Relaxed structures from a DFT study of InMe3 adsorbed on TiN(111), with a full layer of F in the places of the next N

They can include metastable forms and reference structures, such as a clean host or a free molecule. Learned potentials proposed many of the starting structures, and made any amorphous part.

A slab (C3F12H9InN36O12Ti48), relaxed in r2SCAN+rVV10 with the first 48 atoms held:
121
Lattice="10.3475 0 0 -5.1737 8.9612 0 0 0 30" pbc="T T F"
O 1.725 0 5
O 6.898 0 5
O -0.862 1.494 5
O 4.311 1.494 5
O 1.725 2.987 5
O 6.898 2.987 5
O -0.862 4.481 5
O 4.311 4.481 5
O -3.449 5.974 5
O 1.725 5.974 5
O -0.862 7.468 5
O 4.311 7.468 5
Ti 3.449 0 5.95
Ti 8.623 0 5.95
Ti 0.862 1.494 5.95
Ti 6.036 1.494 5.95
Ti -1.725 2.987 5.95
Ti 3.449 2.987 5.95
Ti 0.862 4.481 5.95
Ti 6.036 4.481 5.95
Ti -1.725 5.974 5.95
Ti 3.449 5.974 5.95
Ti -4.311 7.468 5.95
Ti 0.862 7.468 5.95
N 0 0 7.17
N 5.174 0 7.17
N 2.587 1.494 7.17
N 7.761 1.494 7.17
N 0 2.987 7.17
N 5.174 2.987 7.17
N -2.587 4.481 7.17
N 2.587 4.481 7.17
N 0 5.974 7.17
N 5.174 5.974 7.17
N -2.587 7.468 7.17
N 2.587 7.468 7.17
Ti 1.725 0 8.389
Ti 6.898 0 8.389
Ti -0.862 1.494 8.389
Ti 4.311 1.494 8.389
Ti 1.725 2.987 8.389
Ti 6.898 2.987 8.389
Ti -0.862 4.481 8.389
Ti 4.311 4.481 8.389
Ti -3.449 5.974 8.389
Ti 1.725 5.974 8.389
Ti -0.862 7.468 8.389
Ti 4.311 7.468 8.389
N 3.452 0.005 9.635
N 8.629 0.001 9.625
N 0.862 1.494 9.617
N 6.033 1.5 9.626
N -1.722 2.992 9.636
N 3.455 2.989 9.625
N 0.861 4.486 9.625
N 6.037 4.481 9.617
N -1.719 5.975 9.625
N 3.451 5.979 9.635
N -4.314 7.474 9.625
N 0.863 7.469 9.618
Ti 0.008 0.016 10.877
Ti 2.572 1.508 10.867
Ti 7.752 1.479 10.861
Ti 0.019 2.982 10.873
Ti 5.183 3.002 10.874
Ti 2.58 4.469 10.871
Ti 7.746 4.494 10.876
Ti 0.009 5.989 10.867
Ti 5.193 5.969 10.866
Ti -2.594 7.455 10.868
Ti 2.573 7.481 10.874
Ti 0.018 8.956 10.876
N 1.723 2.986 12.031
N 6.898 5.973 12.031
N 1.723 8.959 12.033
N 1.714 0.005 12.092
N -0.85 1.488 12.095
N 4.321 1.503 12.116
N 6.887 2.995 12.096
N -0.858 4.49 12.114
N 4.319 4.474 12.092
N 1.714 5.979 12.094
N -0.852 7.462 12.094
N 4.314 7.481 12.116
Ti 8.558 0.032 13.186
Ti 0.898 1.542 13.177
Ti 6.096 1.455 13.185
Ti 3.385 3.009 13.181
Ti 8.611 2.963 13.171
Ti 0.915 4.44 13.18
Ti 6.056 4.537 13.175
Ti -1.786 6.004 13.18
Ti 3.44 5.954 13.172
Ti -4.259 7.423 13.181
Ti 0.89 7.512 13.176
Ti -1.741 8.942 13.173
F 0.007 0.008 14.339
F 5.178 2.998 14.349
F 5.156 0.006 14.42
F 2.607 1.484 14.435
F -0.016 2.993 14.429
F -2.575 4.471 14.415
F 0.003 5.978 14.353
F 5.154 5.988 14.436
F 2.602 7.458 14.43
F 7.778 1.528 14.534
F 2.599 4.502 14.477
F -2.576 7.49 14.478
H 5.135 1.915 16.672
H -0.952 3.891 16.689
H 3.781 8.153 16.691
H -0.083 0.349 17.011
H 5.473 0.219 17.079
H 7.758 4.438 17.108
In 7.835 1.667 17.211
C 9.265 0.034 17.31
C 5.705 1.254 17.327
C -1.806 3.718 17.345
H 4.142 8.642 18.343
H 5.372 1.441 18.351
H -1.475 3.899 18.371

A slab (C3F12H9InN36O12Ti48), relaxed in r2SCAN+rVV10 with the first 48 atoms held:
121
Lattice="10.3475 0 0 -5.1737 8.9612 0 0 0 30" pbc="T T F"
O 1.725 0 5
O 6.898 0 5
O -0.862 1.494 5
O 4.311 1.494 5
O 1.725 2.987 5
O 6.898 2.987 5
O -0.862 4.481 5
O 4.311 4.481 5
O -3.449 5.974 5
O 1.725 5.974 5
O -0.862 7.468 5
O 4.311 7.468 5
Ti 3.449 0 5.95
Ti 8.623 0 5.95
Ti 0.862 1.494 5.95
Ti 6.036 1.494 5.95
Ti -1.725 2.987 5.95
Ti 3.449 2.987 5.95
Ti 0.862 4.481 5.95
Ti 6.036 4.481 5.95
Ti -1.725 5.974 5.95
Ti 3.449 5.974 5.95
Ti -4.311 7.468 5.95
Ti 0.862 7.468 5.95
N 0 0 7.17
N 5.174 0 7.17
N 2.587 1.494 7.17
N 7.761 1.494 7.17
N 0 2.987 7.17
N 5.174 2.987 7.17
N -2.587 4.481 7.17
N 2.587 4.481 7.17
N 0 5.974 7.17
N 5.174 5.974 7.17
N -2.587 7.468 7.17
N 2.587 7.468 7.17
Ti 1.725 0 8.389
Ti 6.898 0 8.389
Ti -0.862 1.494 8.389
Ti 4.311 1.494 8.389
Ti 1.725 2.987 8.389
Ti 6.898 2.987 8.389
Ti -0.862 4.481 8.389
Ti 4.311 4.481 8.389
Ti -3.449 5.974 8.389
Ti 1.725 5.974 8.389
Ti -0.862 7.468 8.389
Ti 4.311 7.468 8.389
N 3.456 0.001 9.625
N 8.626 0.005 9.635
N 0.86 1.499 9.625
N 6.037 1.494 9.617
N -1.719 2.988 9.625
N 3.452 2.992 9.635
N 0.863 4.482 9.617
N 6.034 4.487 9.625
N -1.722 5.979 9.635
N 3.455 5.975 9.625
N -4.312 7.469 9.617
N 0.859 7.474 9.625
Ti 5.183 0.016 10.877
Ti 2.579 1.48 10.867
Ti 7.746 1.507 10.873
Ti 0.009 3.003 10.868
Ti 5.194 2.981 10.867
Ti 2.573 4.494 10.876
Ti 7.753 4.468 10.872
Ti 0.018 5.968 10.873
Ti 5.182 5.99 10.874
Ti -2.602 7.481 10.867
Ti 2.579 7.454 10.862
Ti -5.156 8.955 10.876
N 6.897 2.984 12.033
N 1.723 5.971 12.032
N -3.452 8.959 12.032
N 6.887 0.007 12.094
N -0.857 1.502 12.114
N 4.322 1.486 12.092
N 1.715 2.995 12.094
N -0.852 4.475 12.094
N 4.315 4.493 12.114
N 6.887 5.979 12.094
N -0.854 7.477 12.114
N 4.324 7.462 12.095
Ti 3.383 0.024 13.181
Ti 0.919 1.457 13.179
Ti 6.061 1.546 13.18
Ti 3.441 2.961 13.171
Ti 8.563 3.013 13.18
Ti 6.086 4.436 13.181
Ti 0.887 4.529 13.178
Ti -1.739 5.956 13.172
Ti 3.387 6.006 13.181
Ti 0.919 7.427 13.182
Ti -4.277 7.514 13.179
Ti 3.433 8.938 13.172
F 5.173 0.001 14.341
F 10.327 0.018 14.417
F 7.786 1.484 14.428
F 0.002 2.992 14.353
F 5.155 3 14.435
F 2.613 4.469 14.416
F -0.022 5.993 14.429
F 5.173 5.975 14.351
F -2.566 7.458 14.435
F 2.6 1.514 14.478
F -2.575 4.502 14.477
F 2.6 7.489 14.534
H 6.679 0.999 16.718
H 0.973 5.274 16.713
H 5.279 7.154 16.691
H 0.176 8.81 16.989
H 2.618 4.694 17.058
H 4.979 8.864 17.07
In 2.588 7.465 17.212
C 6.346 0.149 17.315
C 1.856 5.422 17.336
C 4.724 7.839 17.334
H 6.277 0.482 18.353
H 1.562 5.227 18.371
H 5.05 7.66 18.362

A slab (C3F12H9InN36O12Ti48), relaxed in r2SCAN+rVV10 with the first 48 atoms held:
121
Lattice="10.3475 0 0 -5.1737 8.9612 0 0 0 30" pbc="T T F"
O 1.725 0 5
O 6.898 0 5
O -0.862 1.494 5
O 4.311 1.494 5
O 1.725 2.987 5
O 6.898 2.987 5
O -0.862 4.481 5
O 4.311 4.481 5
O -3.449 5.974 5
O 1.725 5.974 5
O -0.862 7.468 5
O 4.311 7.468 5
Ti 3.449 0 5.95
Ti 8.623 0 5.95
Ti 0.862 1.494 5.95
Ti 6.036 1.494 5.95
Ti -1.725 2.987 5.95
Ti 3.449 2.987 5.95
Ti 0.862 4.481 5.95
Ti 6.036 4.481 5.95
Ti -1.725 5.974 5.95
Ti 3.449 5.974 5.95
Ti -4.311 7.468 5.95
Ti 0.862 7.468 5.95
N 0 0 7.17
N 5.174 0 7.17
N 2.587 1.494 7.17
N 7.761 1.494 7.17
N 0 2.987 7.17
N 5.174 2.987 7.17
N -2.587 4.481 7.17
N 2.587 4.481 7.17
N 0 5.974 7.17
N 5.174 5.974 7.17
N -2.587 7.468 7.17
N 2.587 7.468 7.17
Ti 1.725 0 8.389
Ti 6.898 0 8.389
Ti -0.862 1.494 8.389
Ti 4.311 1.494 8.389
Ti 1.725 2.987 8.389
Ti 6.898 2.987 8.389
Ti -0.862 4.481 8.389
Ti 4.311 4.481 8.389
Ti -3.449 5.974 8.389
Ti 1.725 5.974 8.389
Ti -0.862 7.468 8.389
Ti 4.311 7.468 8.389
N 3.449 0 9.617
N 8.62 0.006 9.625
N 0.865 1.498 9.636
N 6.043 1.495 9.625
N -1.724 2.987 9.617
N 3.448 2.992 9.625
N 0.868 4.481 9.625
N 6.039 4.485 9.635
N -1.727 5.981 9.624
N 3.45 5.976 9.618
N -4.305 7.468 9.625
N 0.865 7.472 9.635
Ti 5.16 0.015 10.867
Ti 2.606 1.488 10.873
Ti 7.771 1.508 10.874
Ti -0.014 3 10.877
Ti 5.167 2.975 10.872
Ti -2.567 4.475 10.867
Ti 2.596 4.495 10.868
Ti -0.008 5.961 10.867
Ti 5.16 5.987 10.873
Ti -2.578 7.483 10.877
Ti 2.605 7.463 10.877
Ti 5.165 8.947 10.861
N 4.311 1.492 12.031
N -0.863 4.478 12.031
N 4.31 7.465 12.033
N 6.909 0.009 12.116
N 9.474 1.501 12.095
N 1.729 2.995 12.115
N 6.907 2.981 12.094
N 4.301 4.485 12.093
N -3.445 5.987 12.115
N 1.735 5.969 12.095
N -0.873 7.472 12.091
N -3.437 8.955 12.095
Ti 3.487 0.047 13.176
Ti 0.849 1.469 13.172
Ti 5.973 1.514 13.181
Ti 3.502 2.947 13.18
Ti -1.703 3.041 13.176
Ti 0.801 4.51 13.181
Ti 6.026 4.461 13.173
Ti -1.671 5.93 13.181
Ti 3.48 6.017 13.176
Ti 0.844 7.448 13.172
Ti 5.972 7.497 13.184
Ti 3.51 8.923 13.185
F -2.579 7.475 14.337
F 2.571 1.498 14.428
F 7.766 1.502 14.352
F 0.013 2.977 14.417
F 2.59 4.484 14.353
F 7.741 4.493 14.434
F 5.191 5.965 14.433
F 2.569 7.472 14.415
F 0.021 8.951 14.437
F 0.021 0.028 14.535
F 5.187 3.007 14.476
F 0.012 5.995 14.478
H 7.763 0.254 16.689
H 1.621 2.349 16.708
H 6.485 6.598 16.684
H -2.584 7.79 17.005
H -0.035 2.847 17.114
H 2.979 7.524 17.07
In 0.123 0.08 17.214
C -3.575 7.448 17.304
C 3.181 8.562 17.333
C 0.768 2.15 17.357
H -3.514 7.096 18.337
H 1.085 2.34 18.385
H 2.846 8.725 18.36

A slab (C3F12H9InN36O12Ti48), relaxed in r2SCAN+rVV10 with the first 48 atoms held:
121
Lattice="10.3475 0 0 -5.1737 8.9612 0 0 0 30" pbc="T T F"
O 1.725 0 5
O 6.898 0 5
O -0.862 1.494 5
O 4.311 1.494 5
O 1.725 2.987 5
O 6.898 2.987 5
O -0.862 4.481 5
O 4.311 4.481 5
O -3.449 5.974 5
O 1.725 5.974 5
O -0.862 7.468 5
O 4.311 7.468 5
Ti 3.449 0 5.95
Ti 8.623 0 5.95
Ti 0.862 1.494 5.95
Ti 6.036 1.494 5.95
Ti -1.725 2.987 5.95
Ti 3.449 2.987 5.95
Ti 0.862 4.481 5.95
Ti 6.036 4.481 5.95
Ti -1.725 5.974 5.95
Ti 3.449 5.974 5.95
Ti -4.311 7.468 5.95
Ti 0.862 7.468 5.95
N 0 0 7.17
N 5.174 0 7.17
N 2.587 1.494 7.17
N 7.761 1.494 7.17
N 0 2.987 7.17
N 5.174 2.987 7.17
N -2.587 4.481 7.17
N 2.587 4.481 7.17
N 0 5.974 7.17
N 5.174 5.974 7.17
N -2.587 7.468 7.17
N 2.587 7.468 7.17
Ti 1.725 0 8.389
Ti 6.898 0 8.389
Ti -0.862 1.494 8.389
Ti 4.311 1.494 8.389
Ti 1.725 2.987 8.389
Ti 6.898 2.987 8.389
Ti -0.862 4.481 8.389
Ti 4.311 4.481 8.389
Ti -3.449 5.974 8.389
Ti 1.725 5.974 8.389
Ti -0.862 7.468 8.389
Ti 4.311 7.468 8.389
N 3.456 0.003 9.629
N 8.628 0.004 9.633
N 0.862 1.496 9.62
N 6.036 1.494 9.619
N -1.718 2.99 9.629
N 3.454 2.99 9.633
N 0.862 4.483 9.619
N 6.035 4.484 9.621
N -1.719 5.977 9.633
N 3.457 5.977 9.629
N -4.312 7.469 9.619
N 0.861 7.471 9.62
Ti 0.02 0.001 10.874
Ti 5.191 0.004 10.874
Ti 2.574 1.491 10.873
Ti 7.747 1.5 10.873
Ti 0.018 2.992 10.867
Ti 5.195 2.988 10.867
Ti 2.574 4.487 10.872
Ti 7.747 4.478 10.871
Ti 0.019 5.976 10.875
Ti 5.192 5.98 10.876
Ti -2.601 7.475 10.866
Ti 2.573 7.464 10.864
N 1.719 0.001 12.047
N 6.893 2.987 12.044
N 1.717 5.974 12.045
N 6.887 0.002 12.07
N -0.852 1.499 12.111
N 4.322 1.493 12.107
N 1.715 2.986 12.069
N -0.851 4.481 12.108
N 4.323 4.488 12.111
N 6.888 5.974 12.07
N -0.849 7.473 12.113
N 4.326 7.469 12.108
Ti 3.397 0.005 13.177
Ti 0.916 1.477 13.18
Ti 6.087 1.513 13.177
Ti 3.414 2.99 13.172
Ti 8.569 2.994 13.177
Ti 0.917 4.492 13.176
Ti 6.093 4.459 13.181
Ti -1.763 5.974 13.172
Ti 3.39 5.988 13.178
Ti 0.926 7.45 13.182
Ti -4.254 7.483 13.179
Ti 3.409 8.956 13.175
F 5.173 0.007 14.364
F 0.001 2.99 14.367
F 5.166 2.99 14.398
F -0.009 5.971 14.384
F 5.172 5.981 14.356
F 5.163 8.958 14.393
F 2.62 1.507 14.456
F 7.788 1.492 14.459
F -2.554 4.491 14.466
F 2.615 4.481 14.458
F -2.555 7.467 14.513
F 2.615 7.479 14.476
H 0.999 0.636 16.732
H 0.2 7.884 16.734
H 6.896 4.883 16.861
H 5.518 6.005 16.934
H -0.054 6.146 17.016
H 2.619 1.267 17.106
In -2.49 7.457 17.221
C -0.342 7.149 17.331
C 1.879 0.511 17.364
C 6.495 5.77 17.353
H 1.566 0.678 18.398
H 6.357 5.53 18.411
H -0.035 7.279 18.371

A slab (C3F12H9InN36O12Ti48), relaxed in rev-vdW-DF2 with the first 48 atoms held:
121
Lattice="10.362 0 0 -5.181 8.9737 0 0 0 30.042" pbc="T T F"
O 1.727 0 5.007
O 6.908 0 5.007
O -0.863 1.496 5.007
O 4.317 1.496 5.007
O 1.727 2.991 5.007
O 6.908 2.991 5.007
O -0.863 4.487 5.007
O 4.317 4.487 5.007
O -3.454 5.982 5.007
O 1.727 5.982 5.007
O -0.863 7.479 5.007
O 4.317 7.479 5.007
Ti 3.454 0 5.958
Ti 8.635 0 5.958
Ti 0.863 1.496 5.958
Ti 6.045 1.496 5.958
Ti -1.727 2.991 5.958
Ti 3.454 2.991 5.958
Ti 0.863 4.487 5.958
Ti 6.045 4.487 5.958
Ti -1.727 5.982 5.958
Ti 3.454 5.982 5.958
Ti -4.317 7.479 5.958
Ti 0.863 7.479 5.958
N 0 0 7.18
N 5.181 0 7.18
N 2.591 1.496 7.18
N 7.772 1.496 7.18
N 0 2.991 7.18
N 5.181 2.991 7.18
N -2.591 4.487 7.18
N 2.591 4.487 7.18
N 0 5.982 7.18
N 5.181 5.982 7.18
N -2.591 7.479 7.18
N 2.591 7.479 7.18
Ti 1.727 0 8.401
Ti 6.908 0 8.401
Ti -0.863 1.496 8.401
Ti 4.317 1.496 8.401
Ti 1.727 2.991 8.401
Ti 6.908 2.991 8.401
Ti -0.863 4.487 8.401
Ti 4.317 4.487 8.401
Ti -3.454 5.982 8.401
Ti 1.727 5.982 8.401
Ti -0.863 7.479 8.401
Ti 4.317 7.479 8.401
N 3.454 0.001 9.633
N 8.633 0.005 9.639
N 0.866 1.5 9.648
N 6.05 1.497 9.639
N -1.727 2.992 9.633
N 3.452 2.996 9.639
N 0.868 4.488 9.639
N 6.046 4.491 9.647
N -1.729 5.988 9.639
N 3.454 5.983 9.633
N -4.312 7.479 9.639
N 0.866 7.482 9.647
Ti 5.17 0.011 10.882
Ti 2.605 1.49 10.887
Ti 7.779 1.508 10.889
Ti -0.012 3.002 10.886
Ti 5.175 2.981 10.881
Ti -2.576 4.483 10.882
Ti 2.597 4.498 10.884
Ti -0.006 5.972 10.882
Ti 5.169 5.993 10.886
Ti -2.584 7.491 10.888
Ti 2.605 7.473 10.885
Ti 5.175 8.963 10.878
N 6.914 0.007 12.128
N 4.316 1.495 12.059
N 9.49 1.501 12.109
N 1.73 2.997 12.128
N 6.915 2.986 12.106
N -0.864 4.486 12.059
N 4.31 4.491 12.107
N -3.451 5.992 12.128
N 1.734 5.978 12.107
N -0.872 7.481 12.107
N 4.317 7.477 12.06
N -3.445 8.969 12.109
Ti 3.48 0.037 13.194
Ti 0.852 1.476 13.193
Ti 5.993 1.516 13.198
Ti -1.708 3.033 13.194
Ti 3.498 2.961 13.198
Ti 0.815 4.508 13.197
Ti 6.035 4.466 13.193
Ti -1.686 5.948 13.198
Ti 3.473 6.018 13.192
Ti 0.851 7.46 13.193
Ti 5.995 7.5 13.198
Ti 3.497 8.942 13.198
F 7.775 1.504 14.392
F 2.592 4.491 14.4
F -2.587 7.485 14.398
F 0.007 0.015 14.54
F 2.58 1.501 14.455
F 0.009 2.985 14.46
F 5.189 3.005 14.502
F 7.759 4.497 14.465
F 0.007 5.996 14.501
F 5.19 5.975 14.453
F 2.58 7.483 14.46
F 0.015 8.967 14.465
H 0.838 2.601 16.939
H -3.42 6.93 16.861
H 2.473 8.414 16.915
H 7.851 1.218 17.05
H 2.272 1.542 17.132
H 5.321 6.213 17.133
In 10.331 0.006 17.403
C 8.158 0.248 17.463
C 1.265 1.764 17.508
C 6.031 6.978 17.473
H 7.831 0.202 18.513
H 6.311 6.755 18.513
H 1.349 2.075 18.56

A slab (C3F12H9InN36O12Ti48), relaxed in vdW-DF2 with the first 48 atoms held:
121
Lattice="10.6041 0 0 -5.3021 9.1834 0 0 0 30.744" pbc="T T F"
O 1.768 0 5.124
O 7.069 0 5.124
O -0.883 1.531 5.124
O 4.418 1.531 5.124
O 1.768 3.061 5.124
O 7.069 3.061 5.124
O -0.883 4.592 5.124
O 4.418 4.592 5.124
O -3.535 6.122 5.124
O 1.768 6.122 5.124
O -0.883 7.653 5.124
O 4.418 7.653 5.124
Ti 3.534 0 6.098
Ti 8.837 0 6.098
Ti 0.883 1.531 6.098
Ti 6.186 1.531 6.098
Ti -1.768 3.061 6.098
Ti 3.534 3.061 6.098
Ti 0.883 4.592 6.098
Ti 6.186 4.592 6.098
Ti -1.768 6.122 6.098
Ti 3.534 6.122 6.098
Ti -4.418 7.653 6.098
Ti 0.883 7.653 6.098
N 0 0 7.348
N 5.302 0 7.348
N 2.651 1.531 7.348
N 7.953 1.531 7.348
N 0 3.061 7.348
N 5.302 3.061 7.348
N -2.651 4.592 7.348
N 2.651 4.592 7.348
N 0 6.122 7.348
N 5.302 6.122 7.348
N -2.651 7.653 7.348
N 2.651 7.653 7.348
Ti 1.768 0 8.597
Ti 7.069 0 8.597
Ti -0.883 1.531 8.597
Ti 4.418 1.531 8.597
Ti 1.768 3.061 8.597
Ti 7.069 3.061 8.597
Ti -0.883 4.592 8.597
Ti 4.418 4.592 8.597
Ti -3.535 6.122 8.597
Ti 1.768 6.122 8.597
Ti -0.883 7.653 8.597
Ti 4.418 7.653 8.597
N 3.535 0.001 9.856
N 8.835 0.004 9.861
N 0.886 1.534 9.868
N 6.19 1.532 9.861
N -1.767 3.062 9.856
N 3.534 3.065 9.861
N 0.887 4.593 9.861
N 6.187 4.595 9.868
N -1.768 6.127 9.861
N 3.535 6.123 9.856
N -4.414 7.653 9.861
N 0.886 7.656 9.868
Ti 5.292 0.011 11.131
Ti 2.665 1.526 11.139
Ti 7.96 1.542 11.141
Ti -0.011 3.071 11.141
Ti 5.297 3.053 11.138
Ti -2.637 4.588 11.131
Ti 2.657 4.602 11.133
Ti -0.005 6.114 11.135
Ti 5.291 6.132 11.139
Ti 2.665 7.649 11.142
Ti -2.645 7.665 11.143
Ti 5.296 9.174 11.126
N 7.075 0.005 12.408
N 4.418 1.53 12.356
N 9.714 1.536 12.391
N 1.77 3.066 12.407
N 7.074 3.058 12.389
N -0.884 4.591 12.356
N 4.413 4.595 12.389
N -3.533 6.13 12.408
N 1.773 6.12 12.39
N -0.89 7.656 12.388
N 4.417 7.651 12.357
N -3.527 9.181 12.391
Ti 3.559 0.027 13.498
Ti 0.873 1.511 13.495
Ti 6.145 1.545 13.502
Ti 3.569 3.04 13.501
Ti -1.757 3.095 13.498
Ti 0.848 4.613 13.501
Ti 6.179 4.575 13.498
Ti -1.732 6.095 13.503
Ti 3.55 6.144 13.496
Ti 0.869 7.639 13.498
Ti 6.146 7.675 13.501
Ti 3.574 9.162 13.5
F 7.957 1.537 14.719
F 2.653 4.594 14.724
F -2.647 7.66 14.712
F 0.008 0.014 14.847
F 2.643 1.534 14.764
F 0.005 3.057 14.758
F 5.308 3.071 14.803
F 7.943 4.6 14.773
F 0.006 6.133 14.804
F 5.309 6.12 14.766
F 2.645 7.655 14.757
F 0.012 9.18 14.774
H 7.941 0.615 17.195
H 1.876 2.126 17.223
H 6.209 6.619 17.203
H 0.256 2.849 17.412
H -2.958 7.663 17.366
H 2.819 8.034 17.391
In 0.04 0.058 17.724
C 0.951 2.104 17.801
C -3.943 7.432 17.773
C 3.114 9.009 17.779
H 1.182 2.344 18.84
H -3.83 7.109 18.81
H 2.78 9.093 18.815
